When diffusion of Ag-site Mn via Ag vacancies in face-centered cubic elemental silver (path: the lowest for long-range travel) is calculated with r²SCAN (remark: a rival form or path lies close; the same calculation in PBEsol missed its lab check), the activation volume for migration (positive when the barrier increases with pressure) is 3.3 Å3, the lowest slope of migration energy vs. tensile biaxial strain in the (111) plane among hop orientations is -28 meV/%, the strain derivative of the migration barrier for biaxial strain in the (111) plane (tensile positive), maximum over orientations is -18 meV/%, the lowest (signed) strain coefficient of the migration energy among orientations, under uniaxial tension along [100] is -51 meV/% and the max. dE_m/dε over orientations (uniaxial stress ∥ [100], tensile ε > 0) is 21 meV/%.
When the metal atom (of those within 4 Å) whose 1s level changes most at an O vacancy (charge +2) in amorphous InGaZnO4 of low density (5.24 g/cm³) is calculated with HSE06 ΔSCF on r2SCAN geometries (remark: not checked against measurements; a learned potential made the glass; some sites include a lasting rearrangement of the glass), the Ga 2p ΔBE spread (1σ over the 8 selected sites that are Ga) is 0.77 eV.
When the oxygen vacancy with an added chlorine atom near the interface of orthorhombic HfO2(100) deposited on amorphous SiO2 (at a depth of 0.3 Å in orthorhombic HfO2, measured from interface 1) is calculated with HSE (remark: one site in one model), the total spin magnetisation in charge state +2 is 1 μ_B, the d_min of the Cl atom (bond to Hf, q = +2) is 2.605 Å, the intrinsic atomic orbital (IAO) partial charge of Cl in charge state +2 is -0.05 e and the max. Hirshfeld spin per atom (O, q = +2) is 0.43 μ_B.
We ran optB86b-vdW on a vdW heterobilayer (top layer MgBr2, bottom layer SnSe2, 0° twist, AbC AbC stacking) (site order bottom to top, uppercase = anion, coherently strained layers) (remark: not checked against measurements; sensitive to the choice of valence shells) and found that its spacing of the atomic planes bounding the van der Waals gap is 3.210 Å.